[PBEsol] Cu7Ni2Sn2Sb (P-3m1): lattice constant a = 4.243 Å, lattice constant c = 10.46 Å, density = 9.379 g/cm³, mean distance to the nearest neighbour = 2.572 Å
[PET-MAD-S 1.6 (machine-learned potential)] Hf3MoC4 (I4/mmm): bulk modulus = 247 GPa